Relaxed structures from a DFT study of P on Si's site next to interstitial O in Si3N4 (P63/m)

They can include metastable forms and reference structures, such as a clean host or a free molecule. Learned potentials proposed many of the starting structures, and made any amorphous part.

A periodic cell (N96OPSi71, charge -3), relaxed in HSE06:
169
Lattice="0 -13.173 0 11.4082 -6.5865 0 -3.8027 6.5865 11.6245" pbc="T T T"
P -0.008 -12.16 0.601
N 8.596 -15.313 0.744
Si 10.077 -14.378 0.739
N 5.25 -12.985 0.736
N 1.485 -11.288 0.678
N 8.997 -11.185 0.732
Si 7.415 -10.497 0.738
N 4.836 -8.777 0.717
N 7.604 -8.785 0.727
N 0.016 -8.703 0.731
Si 1.529 -8.125 0.726
Si 9.186 -8.071 0.728
Si 6.225 -7.743 0.724
N 8.881 -6.379 0.713
N 1.497 -6.342 0.717
N 5.108 -4.663 0.694
Si 3.562 -3.907 0.708
N 1.047 -2.198 0.726
N 3.815 -2.2 0.726
Si 2.444 -1.152 0.724
Si 5.432 -14.729 0.765
N -0.518 -11.897 2.117
N 7.492 -4.462 2.086
N 6.249 -15.204 2.199
N 2.433 -13.381 2.185
N 9.988 -13.358 2.189
Si 5.211 -12.028 2.184
Si 9.821 -11.662 2.187
Si 2.25 -11.638 2.19
N 3.846 -10.975 2.167
N 6.614 -11.007 2.192
Si 4.014 -9.25 2.178
N 2.448 -8.545 2.174
N 10.029 -8.532 2.178
N 6.122 -6.822 2.177
Si 1.383 -5.436 2.17
Si 9.054 -5.347 2.206
Si 5.954 -5.095 2.152
N 0.001 -4.379 2.186
N 2.769 -4.385 2.183
Si 0.207 -2.663 2.176
Si 7.966 -15.967 2.259
O 9.486 -16.925 2.732
Si -0.31 -10.574 3.387
Si 5.417 -14.714 3.621
Si 10.01 -14.312 3.637
N 5.232 -12.975 3.64
N 8.992 -11.188 3.649
N 1.439 -11.107 3.616
N -0.039 -8.817 3.609
N 4.83 -8.774 3.643
N 7.601 -8.783 3.637
Si 1.549 -8.154 3.606
Si 9.18 -8.066 3.628
Si 6.221 -7.738 3.635
N 1.404 -6.396 3.627
N 5.143 -4.641 3.631
Si 3.581 -3.903 3.632
N 1.015 -2.163 3.631
N 3.801 -2.192 3.649
Si 2.428 -1.149 3.632
N 8.456 -15.056 3.726
Si 7.406 -10.497 3.651
N 8.902 -6.376 3.651
N -0.963 2.105 5.035
Si 5.193 -12.023 5.09
Si 2.21 -11.62 5.052
N 3.822 -10.979 5.093
N 6.6 -11.004 5.109
Si 4.01 -9.261 5.086
N 2.427 -8.554 5.079
N -1.348 -6.77 5.109
N 6.186 -6.78 5.091
Si 1.373 -5.445 5.075
Si 8.989 -5.401 5.063
Si -1.582 -5.061 5.095
Si 6.024 -5.045 5.07
N 0.005 -4.378 5.09
N 2.771 -4.409 5.089
N 7.607 -4.338 5.079
Si 0.201 -2.662 5.077
Si 7.784 -2.602 5.107
N -1.382 -1.954 5.081
N 6.164 -1.998 5.124
N 2.386 -0.19 5.08
N 5.211 -12.967 6.547
N 1.398 -11.19 6.527
Si -0.203 -10.523 6.468
N 0 -8.797 6.528
N 4.821 -8.759 6.544
N 7.6 -8.781 6.542
Si 1.59 -8.12 6.529
Si 9.188 -8.09 6.536
Si -1.366 -7.741 6.535
Si 6.223 -7.733 6.542
N 1.414 -6.387 6.54
N 8.986 -6.37 6.531
N 5.175 -4.616 6.537
Si 3.586 -3.915 6.537
N 1.002 -2.162 6.533
Si 2.403 -1.141 6.529
N 8.611 -15.311 6.564
N 8.985 -11.199 6.55
Si 7.395 -10.5 6.576
N 3.772 -2.194 6.558
Si 5.362 -1.521 6.556
Si 5.19 -12.02 8.003
N 3.811 -10.975 7.982
N 6.608 -11.017 8.037
Si 4.021 -9.261 8.004
N 2.433 -8.56 7.988
N -1.386 -6.793 7.992
N 6.195 -6.794 8.001
Si 1.385 -5.439 7.991
Si -1.586 -5.07 7.995
Si 6.016 -5.068 7.991
N 0.008 -4.392 7.985
N 2.788 -4.42 7.994
N 7.606 -4.383 7.992
Si 0.202 -2.67 7.987
Si 7.809 -2.665 8.002
N -1.382 -1.964 7.989
N 6.215 -1.975 8.003
N 2.383 -0.2 7.983
Si -2.422 1.154 7.982
Si 2.219 1.528 7.976
N -1.014 2.168 7.952
N 0.012 -8.796 9.411
N 7.601 -8.807 9.445
Si 1.601 -8.12 9.448
Si -1.361 -7.756 9.434
N 1.436 -6.39 9.443
N 5.186 -4.605 9.44
Si 3.6 -3.919 9.447
N 1.023 -2.173 9.429
N 3.79 -2.206 9.448
Si 2.421 -1.15 9.437
N -2.398 0.203 9.438
N 5.133 0.18 9.426
N 1.368 1.96 9.424
Si -0.212 2.668 9.408
N -2.788 4.426 9.45
N 4.822 -8.768 9.457
Si 6.229 -7.75 9.47
N -2.388 -4.625 9.458
Si -2.221 -1.533 9.464
Si 5.378 -1.526 9.454
Si 7.408 -10.534 9.55
N 6.63 -11.183 10.935
N 3.78 -10.962 10.859
Si 4.022 -9.248 10.94
N 2.419 -8.57 10.899
N -1.311 -6.815 10.871
N 6.163 -6.784 10.894
Si 1.427 -5.454 10.908
Si -1.483 -5.086 10.867
Si 6.015 -5.077 10.902
N 0.073 -4.388 10.873
N 2.821 -4.431 10.906
N 7.603 -4.385 10.892
Si 0.217 -2.663 10.893
Si 7.814 -2.668 10.907
N -1.354 -1.968 10.892
N 6.221 -1.973 10.902
N 2.377 -0.208 10.887
Si 5.131 1.142 10.888
Si -2.418 1.158 10.897
Si 2.197 1.523 10.89
N -1.038 2.21 10.857

A periodic cell (N96OPSi71, charge -2, net moment 1 μB), relaxed in HSE06:
169
Lattice="0 -13.173 0 11.4082 -6.5865 0 -3.8027 6.5865 11.6245" pbc="T T T"
O 0.28 -0.096 0.557
N 8.625 -15.377 0.728
Si 5.336 -14.719 0.727
Si 10.017 -14.358 0.726
N 5.247 -12.958 0.727
N 8.972 -11.23 0.731
N 1.495 -11.002 0.715
Si -0.176 -10.53 0.718
Si 7.4 -10.495 0.726
N -0.006 -8.794 0.725
N 7.625 -8.784 0.732
N 4.836 -8.726 0.735
Si 1.588 -8.13 0.728
Si 9.232 -8.103 0.728
Si 6.259 -7.731 0.73
N 1.396 -6.403 0.729
N 8.95 -6.387 0.727
N 5.169 -4.711 0.728
Si 3.602 -3.864 0.73
N 3.874 -2.26 0.737
P 1.616 -0.787 0.683
N 0.98 -2.431 0.767
N 10.404 -17.594 2.176
Si 7.808 -15.849 2.184
N 6.259 -15.112 2.191
N 9.962 -13.415 2.179
N 2.273 -13.313 2.206
Si 5.193 -12.026 2.169
Si 9.79 -11.698 2.187
Si 2.224 -11.588 2.183
N 3.832 -10.962 2.197
N 6.59 -10.987 2.183
Si 4.028 -9.248 2.18
N 10.007 -8.601 2.203
N 2.444 -8.54 2.189
N 6.223 -6.801 2.198
Si 1.391 -5.458 2.185
Si 8.991 -5.436 2.172
Si 6.014 -5.077 2.173
N -0.03 -4.475 2.237
N 2.788 -4.454 2.185
N 7.608 -4.395 2.191
Si 0.163 -2.77 2.206
N 8.632 -15.372 3.646
Si 5.388 -14.697 3.618
Si 10.02 -14.341 3.636
N 5.207 -12.966 3.634
N 8.962 -11.225 3.639
N 1.392 -11.127 3.648
Si -0.212 -10.49 3.63
Si 7.389 -10.501 3.637
N -0.002 -8.777 3.633
N 4.824 -8.755 3.644
Si 1.596 -8.115 3.64
Si 9.193 -8.111 3.639
Si 6.23 -7.742 3.643
N 1.41 -6.397 3.649
N 9.018 -6.384 3.634
N 5.178 -4.613 3.632
Si 3.583 -3.907 3.612
N 1.008 -2.212 3.629
N 3.79 -2.187 3.644
Si 2.399 -1.154 3.584
N 7.603 -8.787 3.66
Si 5.179 -12.022 5.084
Si 2.206 -11.652 5.079
N 3.801 -10.98 5.096
N 6.579 -10.996 5.091
Si 4.014 -9.264 5.09
N 2.433 -8.556 5.097
N -1.416 -6.798 5.082
N 6.195 -6.789 5.094
Si 1.382 -5.435 5.088
Si 8.987 -5.432 5.083
Si -1.595 -5.074 5.087
Si 6.009 -5.062 5.082
N -0.004 -4.397 5.101
N 2.785 -4.413 5.084
N 7.603 -4.396 5.093
Si 0.213 -2.68 5.088
Si 7.812 -2.679 5.093
N -1.375 -1.972 5.093
N 6.229 -1.97 5.085
N 2.371 -0.207 5.067
N -1.017 2.172 5.086
N 8.624 -15.354 6.545
N 5.214 -12.969 6.54
N 1.374 -11.202 6.54
N 8.977 -11.202 6.533
Si -0.211 -10.497 6.542
Si 7.394 -10.499 6.54
N -0.001 -8.781 6.53
N 4.823 -8.763 6.542
N 7.605 -8.78 6.546
Si 1.591 -8.107 6.547
Si 9.198 -8.104 6.542
Si -1.386 -7.741 6.54
Si 6.224 -7.739 6.544
N 1.411 -6.381 6.544
N 9.013 -6.378 6.539
N 5.176 -4.611 6.539
Si 3.588 -3.907 6.533
N 1.022 -2.175 6.538
N 3.803 -2.191 6.536
Si 5.397 -1.523 6.538
Si 2.422 -1.148 6.522
Si 5.183 -12.022 7.996
N 3.803 -10.98 7.989
N 6.581 -10.994 7.99
Si 4.011 -9.263 7.995
N 2.43 -8.556 7.994
N -1.429 -6.79 7.975
N 6.189 -6.786 7.991
Si 1.381 -5.431 7.997
Si -1.596 -5.063 7.997
Si 6.016 -5.059 7.992
N 0.001 -4.388 7.989
N 2.781 -4.404 7.986
N 7.608 -4.384 7.993
Si 0.214 -2.672 7.992
Si 7.83 -2.664 8.016
N -1.367 -1.96 7.987
N 6.236 -1.971 7.991
N 2.405 -0.2 7.978
Si -2.418 1.16 7.995
Si 2.208 1.524 7.995
N -1.016 2.178 7.994
Si 7.384 -10.472 9.441
N 0.002 -8.773 9.422
N 4.828 -8.775 9.438
N 7.599 -8.759 9.442
Si 6.213 -7.738 9.445
N 1.428 -6.373 9.442
N 5.168 -4.632 9.442
N -2.419 -4.504 9.41
Si 3.589 -3.913 9.444
N 3.805 -2.2 9.424
N 1.025 -2.146 9.431
Si -2.209 -1.519 9.442
Si 5.397 -1.53 9.448
Si 2.438 -1.149 9.431
N -2.394 0.2 9.434
N 5.221 0.199 9.447
N 1.376 1.968 9.447
Si 1.594 -8.103 9.461
Si -1.365 -7.706 9.472
Si -0.214 2.686 9.464
N -2.778 4.409 9.48
N -1.349 -6.634 10.773
Si 5.191 -12.021 10.905
N 3.805 -10.983 10.888
N 6.585 -10.981 10.891
Si 4.006 -9.265 10.898
N 2.456 -8.529 10.891
N 6.164 -6.814 10.903
Si 1.378 -5.432 10.907
Si 5.997 -5.094 10.899
Si -1.55 -4.962 10.851
N 7.588 -4.453 10.87
N 2.792 -4.403 10.897
N 0.051 -4.328 10.885
Si 7.788 -2.745 10.911
Si 0.237 -2.629 10.899
N 6.199 -2.037 10.886
N -1.357 -1.94 10.891
N 2.422 -0.217 10.884
Si -2.408 1.137 10.901
Si 2.211 1.507 10.906
N -1.012 2.142 10.895

A periodic cell (N96OPSi71, charge +1), relaxed in HSE06:
169
Lattice="0 -13.173 0 11.4082 -6.5865 0 -3.8027 6.5865 11.6245" pbc="T T T"
P 7.506 -10.39 0.648
N 8.618 -15.34 0.729
Si 5.357 -14.776 0.707
Si 10.025 -14.326 0.727
N 5.012 -13.079 0.663
N 1.387 -11.196 0.727
N 8.965 -11.144 0.693
Si -0.205 -10.493 0.723
N 0 -8.778 0.725
N 4.831 -8.765 0.722
N 7.643 -8.771 0.674
Si 1.598 -8.119 0.728
Si 9.263 -8.062 0.721
Si 6.203 -7.723 0.717
N 1.395 -6.397 0.723
N 9.017 -6.366 0.729
N 5.176 -4.628 0.724
Si 3.573 -3.96 0.728
N 3.77 -2.254 0.729
N 1.017 -2.176 0.726
Si 2.429 -1.164 0.718
N 6.782 -10.678 2.093
N 10.397 -17.573 2.173
Si 7.804 -15.831 2.181
N 6.201 -15.15 2.185
N 2.417 -13.383 2.179
N 9.98 -13.358 2.17
Si 4.982 -12.304 2.203
Si 2.209 -11.652 2.182
Si 9.814 -11.638 2.194
N 3.845 -11.014 2.185
Si 4.042 -9.285 2.183
N 2.446 -8.584 2.179
N 10.043 -8.544 2.18
N 6.214 -6.794 2.171
Si 1.36 -5.456 2.177
Si 8.992 -5.404 2.18
Si 6.019 -5.062 2.176
N 2.773 -4.466 2.178
N -0.01 -4.392 2.161
N 7.604 -4.378 2.177
Si 0.221 -2.677 2.179
O 6.655 -12.082 2.253
N 8.618 -15.337 3.63
Si 10.024 -14.321 3.628
N 1.379 -11.199 3.63
N 9.001 -11.167 3.642
Si -0.21 -10.492 3.631
N -0.002 -8.776 3.621
N 4.842 -8.771 3.635
Si 1.597 -8.118 3.631
Si 9.238 -8.054 3.642
Si 6.222 -7.716 3.643
N 1.391 -6.394 3.634
N 9.044 -6.346 3.629
N 5.176 -4.63 3.628
Si 3.57 -3.969 3.632
N 3.763 -2.266 3.634
N 1.016 -2.181 3.63
Si 2.428 -1.168 3.642
Si 5.347 -14.783 3.664
N 4.973 -13.099 3.724
Si 7.473 -10.386 3.681
N 7.641 -8.697 3.666
N 6.582 -11.002 5.04
Si 5.159 -12.039 5.082
Si 2.205 -11.659 5.089
N 3.798 -10.979 5.086
Si 4.017 -9.265 5.089
N 2.434 -8.555 5.085
N -1.411 -6.79 5.082
N 6.184 -6.781 5.095
Si 1.372 -5.449 5.093
Si 8.994 -5.418 5.091
Si -1.583 -5.068 5.095
Si 6.014 -5.059 5.087
N 0.003 -4.394 5.088
N 2.782 -4.445 5.097
N 7.608 -4.39 5.085
Si 0.218 -2.678 5.088
Si 7.821 -2.676 5.086
N -1.358 -1.956 5.089
N 6.225 -2 5.098
N 2.357 -0.214 5.091
N -1.014 2.187 5.087
N 8.625 -15.346 6.537
N 5.224 -12.967 6.546
N 1.375 -11.2 6.541
N 8.975 -11.204 6.536
Si -0.209 -10.494 6.541
Si 7.384 -10.506 6.528
N 0.002 -8.78 6.538
N 4.826 -8.768 6.54
N 7.605 -8.789 6.53
Si 1.595 -8.11 6.541
Si 9.199 -8.107 6.538
Si -1.378 -7.741 6.537
Si 6.225 -7.743 6.539
N 9.014 -6.381 6.536
N 5.174 -4.61 6.538
Si 3.587 -3.911 6.538
N 1.025 -2.192 6.544
N 3.799 -2.194 6.541
Si 5.393 -1.522 6.544
Si 2.414 -1.156 6.54
N 1.404 -6.386 6.551
Si 5.184 -12.017 7.992
N 3.803 -10.979 7.995
N 6.587 -10.998 7.987
Si 4.015 -9.263 7.993
N 2.431 -8.555 7.994
N -1.409 -6.791 7.99
N 6.194 -6.793 7.991
Si 1.381 -5.433 7.999
Si -1.595 -5.067 7.991
Si 6.018 -5.069 7.977
N -0.001 -4.396 7.998
N 2.782 -4.406 8.006
N 7.605 -4.393 7.991
Si 0.211 -2.681 7.992
Si 7.82 -2.678 7.987
N -1.373 -1.973 7.991
N 6.233 -1.973 7.995
N 2.393 -0.205 7.992
Si -2.42 1.153 7.99
Si 2.211 1.522 7.991
N -1.02 2.178 7.992
Si 7.397 -10.497 9.439
N 0.004 -8.775 9.449
N 4.822 -8.762 9.447
N 7.604 -8.781 9.445
Si 1.599 -8.105 9.446
Si -1.383 -7.741 9.44
Si 6.223 -7.743 9.442
N -2.423 -4.611 9.445
N 5.177 -4.617 9.435
Si 3.608 -3.901 9.432
N 1.029 -2.185 9.445
Si -2.212 -1.524 9.441
Si 5.405 -1.512 9.441
Si 2.422 -1.152 9.438
N -2.403 0.199 9.439
N 5.215 0.207 9.447
N 1.374 1.97 9.445
Si -0.212 2.677 9.445
N -2.776 4.4 9.439
N 1.453 -6.365 9.463
N 3.809 -2.194 9.457
Si 5.188 -12.009 10.892
N 3.806 -10.979 10.9
N 6.593 -10.996 10.895
Si 4.019 -9.265 10.899
N 2.427 -8.582 10.895
N -1.429 -6.795 10.892
N 6.184 -6.786 10.899
Si 1.359 -5.453 10.93
Si -1.589 -5.07 10.895
Si 6.033 -5.071 10.861
N 0.013 -4.385 10.904
N 7.607 -4.394 10.899
Si 0.21 -2.668 10.893
Si 7.832 -2.677 10.893
N -1.372 -1.971 10.895
N 6.248 -1.964 10.894
N 2.4 -0.205 10.893
Si -2.423 1.137 10.893
Si 2.213 1.526 10.893
N -1.023 2.152 10.89
N 2.839 -4.391 10.983

A periodic cell (N96OPSi71, charge +1), relaxed in HSE06:
169
Lattice="0 -13.173 0 11.4082 -6.5865 0 -3.8027 6.5865 11.6245" pbc="T T T"
N 8.653 -15.367 0.721
Si 10.039 -14.332 0.728
N 5.196 -12.967 0.737
N 8.972 -11.222 0.729
N 1.457 -10.994 0.709
Si -0.223 -10.508 0.717
Si 7.4 -10.495 0.722
N -0.005 -8.786 0.732
N 4.833 -8.756 0.721
N 7.614 -8.788 0.713
Si 1.592 -8.145 0.723
Si 9.203 -8.088 0.715
Si 6.245 -7.739 0.709
N 1.394 -6.416 0.721
N 8.876 -6.383 0.722
N 5.186 -4.668 0.715
N 1.043 -2.233 0.712
P 1.339 -0.598 0.684
O 0.011 0.042 0.661
Si 5.439 -14.671 0.84
Si 3.61 -3.967 0.828
N 3.96 -2.324 1.467
N 2.188 -13.3 2.057
N 10.375 -17.566 2.181
Si 7.907 -15.859 2.196
N 6.407 -15.028 2.213
N 9.997 -13.394 2.194
Si 5.186 -11.998 2.175
Si 9.791 -11.678 2.182
Si 2.205 -11.528 2.162
N 3.819 -10.961 2.192
N 6.592 -11 2.179
Si 4.03 -9.237 2.182
N 10.017 -8.591 2.174
N 2.441 -8.548 2.192
N 6.199 -6.801 2.179
Si 1.339 -5.505 2.183
Si 8.988 -5.443 2.17
Si 6.048 -5.082 2.164
N 2.769 -4.549 2.198
N -0.014 -4.432 2.165
N 7.619 -4.383 2.193
Si 0.17 -2.737 2.167
N 3.841 -2.213 3.01
Si 2.338 -1.123 3.455
Si 5.514 -14.638 3.591
N 5.181 -12.96 3.633
N 1.377 -11.155 3.628
N 8.975 -11.216 3.64
Si -0.229 -10.487 3.634
Si 7.396 -10.499 3.635
N 4.825 -8.759 3.646
N 7.605 -8.786 3.633
Si 9.193 -8.111 3.624
Si 6.229 -7.744 3.634
N 9.021 -6.386 3.63
N 5.202 -4.611 3.623
Si 3.6 -4.024 3.58
N 1.024 -2.213 3.588
N 8.679 -15.374 3.667
Si 10.054 -14.324 3.66
N 0.011 -8.783 3.65
Si 1.601 -8.126 3.651
N 1.382 -6.407 3.655
N 2.421 -0.242 4.961
Si 5.18 -12.006 5.094
Si 2.214 -11.658 5.053
N 3.799 -10.98 5.085
N 6.586 -11 5.086
Si 4.014 -9.26 5.099
N 2.43 -8.56 5.11
N -1.396 -6.791 5.117
N 6.196 -6.795 5.089
Si 1.372 -5.433 5.082
Si 8.995 -5.438 5.086
Si -1.593 -5.069 5.093
Si 6.028 -5.075 5.09
N 0.001 -4.387 5.072
N 2.79 -4.383 5.051
N 7.611 -4.395 5.091
Si 0.206 -2.675 5.069
Si 7.836 -2.687 5.09
N -1.371 -1.966 5.075
N 6.222 -1.977 5.063
N -1.018 2.177 5.094
N 3.807 -2.195 6.402
N 8.614 -15.336 6.548
N 5.209 -12.964 6.536
N 1.368 -11.24 6.513
N 8.979 -11.207 6.543
Si -0.208 -10.501 6.548
Si 7.395 -10.497 6.541
N 7.607 -8.781 6.533
Si 9.198 -8.102 6.534
Si 6.222 -7.745 6.545
N 1.426 -6.372 6.54
N 9.024 -6.375 6.546
N 5.182 -4.617 6.533
Si 3.603 -3.915 6.52
N 1.02 -2.172 6.509
Si 5.396 -1.509 6.522
Si 2.419 -1.157 6.466
N 0 -8.781 6.58
N 4.812 -8.76 6.557
Si 1.591 -8.102 6.561
Si -1.382 -7.738 6.577
N 2.405 -0.217 7.935
Si 5.18 -12.014 7.996
N 3.794 -10.978 7.99
N 6.581 -10.991 7.991
Si 3.996 -9.259 8.01
N 2.4 -8.564 8.029
N -1.415 -6.794 8.048
N 6.191 -6.794 7.995
Si 1.384 -5.424 7.993
Si -1.594 -5.06 7.998
Si 6.014 -5.072 7.994
N 0.002 -4.389 7.98
N 2.789 -4.402 7.973
N 7.604 -4.391 7.996
Si 0.209 -2.67 7.974
Si 7.804 -2.676 7.989
N -1.372 -1.963 7.983
N 6.216 -1.974 7.974
Si -2.412 1.165 8.001
Si 2.207 1.51 7.974
N -1.018 2.203 8.015
Si 7.379 -10.477 9.445
N 7.6 -8.763 9.441
N -2.425 -4.562 9.434
N 5.177 -4.624 9.444
Si 3.596 -3.914 9.435
N 1.023 -2.174 9.421
N 3.8 -2.201 9.395
Si -2.207 -1.511 9.441
Si 5.386 -1.521 9.433
Si 2.424 -1.16 9.404
N 5.209 0.203 9.443
N 1.362 1.961 9.431
N 4.785 -8.741 9.465
Si 1.574 -8.099 9.491
Si -1.426 -7.738 9.518
Si 6.207 -7.739 9.453
N 1.407 -6.376 9.453
N -2.36 0.222 9.457
Si -0.212 2.685 9.483
N -2.808 4.4 9.455
N -0.025 -8.759 9.587
Si 5.17 -12.017 10.9
N 3.785 -10.976 10.888
N 6.558 -10.967 10.887
Si 3.995 -9.268 10.922
N 6.188 -6.796 10.904
Si 1.394 -5.431 10.904
Si 6.003 -5.082 10.901
Si -1.584 -4.963 10.885
N 0.026 -4.384 10.882
N 2.792 -4.413 10.893
N 7.605 -4.419 10.911
Si 0.228 -2.658 10.886
Si 7.776 -2.724 10.874
N -1.36 -1.965 10.887
N 6.2 -2.015 10.881
N 2.393 -0.222 10.862
Si -2.404 1.151 10.921
Si 2.208 1.497 10.878
N 2.367 -8.581 10.97
N -1.564 -6.746 10.966
N -1.007 2.222 10.964

A periodic cell (N96OPSi71, net moment 1 μB), relaxed in HSE06:
169
Lattice="0 -13.173 0 11.4082 -6.5865 0 -3.8027 6.5865 11.6245" pbc="T T T"
P 7.603 -10.353 0.438
N 8.617 -15.334 0.729
Si 5.35 -14.772 0.712
Si 10.033 -14.329 0.729
N 4.992 -13.084 0.678
N 1.369 -11.209 0.731
N 9.016 -11.225 0.718
Si -0.211 -10.493 0.722
N 0.004 -8.784 0.728
N 4.815 -8.746 0.717
N 7.637 -8.69 0.724
Si 1.599 -8.121 0.73
Si 9.246 -8.04 0.726
Si 6.203 -7.713 0.728
N 1.404 -6.399 0.729
N 9.039 -6.336 0.728
N 5.181 -4.613 0.729
Si 3.574 -3.96 0.734
N 3.764 -2.255 0.73
N 1.016 -2.184 0.729
Si 2.422 -1.167 0.723
N 6.844 -10.602 1.965
N 10.394 -17.562 2.18
Si 7.804 -15.827 2.182
N 6.201 -15.15 2.185
N 2.399 -13.386 2.182
N 10.012 -13.386 2.186
Si 5.015 -12.272 2.193
Si 2.212 -11.655 2.18
Si 9.826 -11.667 2.197
N 3.845 -11.009 2.181
Si 4.048 -9.282 2.177
N 2.444 -8.588 2.182
N 10.049 -8.531 2.18
N 6.185 -6.776 2.185
Si 1.368 -5.456 2.185
Si 8.992 -5.396 2.183
Si 6.014 -5.053 2.185
N 2.783 -4.467 2.188
N 0.002 -4.398 2.177
N 7.602 -4.373 2.182
Si 0.214 -2.682 2.182
O 6.662 -11.998 2.256
N 8.619 -15.34 3.635
Si 10.033 -14.334 3.638
N 1.382 -11.204 3.631
N 9.007 -11.176 3.634
Si -0.204 -10.497 3.635
Si 7.467 -10.399 3.588
N 0.007 -8.785 3.638
N 4.842 -8.77 3.634
Si 1.603 -8.12 3.635
Si 9.232 -8.059 3.639
Si 6.228 -7.718 3.642
N 1.403 -6.397 3.642
N 9.042 -6.345 3.629
N 5.178 -4.613 3.64
Si 3.571 -3.96 3.646
N 3.763 -2.256 3.636
N 1.018 -2.187 3.633
Si 2.422 -1.167 3.642
Si 5.348 -14.774 3.662
N 4.995 -13.089 3.707
N 7.642 -8.699 3.682
N 6.587 -10.996 5.001
Si 5.173 -12.034 5.068
Si 2.21 -11.661 5.09
N 3.802 -10.981 5.085
Si 4.021 -9.267 5.086
N 2.437 -8.558 5.091
N -1.408 -6.794 5.086
N 6.181 -6.781 5.095
Si 1.377 -5.447 5.1
Si 8.993 -5.421 5.092
Si -1.588 -5.07 5.087
Si 6.011 -5.058 5.095
N 0.002 -4.398 5.091
N 2.784 -4.439 5.112
N 7.607 -4.391 5.088
Si 0.218 -2.682 5.09
Si 7.817 -2.677 5.089
N -1.354 -1.955 5.088
N 6.224 -1.996 5.098
N 2.36 -0.215 5.094
N -1.013 2.183 5.09
N 8.623 -15.349 6.54
N 5.226 -12.965 6.536
N 1.377 -11.197 6.539
N 8.972 -11.208 6.529
Si -0.208 -10.495 6.543
Si 7.383 -10.507 6.495
N 0.002 -8.78 6.543
N 4.826 -8.769 6.54
N 7.606 -8.791 6.525
Si 1.595 -8.107 6.544
Si 9.198 -8.111 6.535
Si -1.381 -7.743 6.54
Si 6.228 -7.747 6.536
N 9.015 -6.384 6.536
N 5.176 -4.611 6.545
N 1.024 -2.193 6.546
N 3.799 -2.194 6.543
Si 5.391 -1.521 6.547
Si 2.414 -1.159 6.545
N 1.41 -6.384 6.556
Si 3.586 -3.915 6.571
Si 5.185 -12.017 7.984
N 3.802 -10.978 7.992
N 6.582 -10.993 7.964
Si 4.014 -9.263 7.993
N 2.429 -8.558 7.996
N -1.418 -6.795 7.99
N 6.204 -6.802 7.986
Si 1.395 -5.426 8.01
Si -1.596 -5.069 7.985
Si 6.017 -5.079 7.983
N -0.002 -4.398 7.996
N 2.799 -4.41 8.039
N 7.606 -4.397 7.986
Si 0.211 -2.684 7.994
Si 7.812 -2.68 7.991
N -1.376 -1.978 7.988
N 6.228 -1.97 7.999
N 2.382 -0.202 7.992
Si -2.422 1.15 7.99
Si 2.21 1.523 7.992
N -1.018 2.171 7.992
Si 7.39 -10.496 9.422
N 4.82 -8.758 9.447
N 7.605 -8.785 9.434
Si 1.584 -8.113 9.444
Si -1.389 -7.745 9.44
Si 6.228 -7.745 9.441
N -2.441 -4.624 9.434
N 5.195 -4.644 9.438
N 1.014 -2.178 9.447
N 3.796 -2.182 9.446
Si -2.213 -1.527 9.439
Si 2.414 -1.152 9.444
N -2.397 0.196 9.439
N 5.216 0.214 9.444
N 1.376 1.979 9.443
Si -0.214 2.669 9.447
N -2.782 4.398 9.44
N -0.008 -8.787 9.451
N 1.391 -6.389 9.453
Si 3.626 -3.91 9.527
Si 5.39 -1.513 9.45
Si 5.188 -11.999 10.888
N 3.803 -10.97 10.898
N 6.59 -10.983 10.885
Si 4.013 -9.256 10.899
N 2.419 -8.576 10.896
N -1.442 -6.801 10.893
N 6.212 -6.8 10.897
Si 1.295 -5.474 10.922
Si -1.62 -5.076 10.891
Si 6.047 -5.078 10.875
N 2.724 -4.457 10.949
N -0.037 -4.389 10.902
N 7.625 -4.395 10.892
Si 0.203 -2.676 10.896
Si 7.824 -2.678 10.897
N -1.381 -1.974 10.894
N 6.246 -1.953 10.9
N 2.38 -0.193 10.894
Si -2.418 1.134 10.896
Si 2.211 1.53 10.896
N -1.012 2.14 10.895
